Simulation summary

formula  space group  method  total energy with respect to the F222 structure [meV/atom]
Pb1 Sn1  R-3m, rhombohedral  PET-OMat-S (machine-learned potential)  -46.52
SnGe  P63mc  r2SCAN  -240.4